Ca2ZnCdAsP [Pm]; PBEsol+D3 (remark: doubtful: it includes the strain energy of another functional's geometry); energy relative to the composition-weighted average of Ca2ZnCdP2 and Ca2ZnCdAs2 in their P2/m forms: 3.582 meV atom⁻¹